- Al5AsN4 (Cm, #8), neutral vacancy on the aluminum sublattice (V_{Al}) (next to 4 N), periodic cell with 30 atoms: r2SCAN+SOC density of states within about 0.4 eV of the Fermi level 0.174 states/eV per atom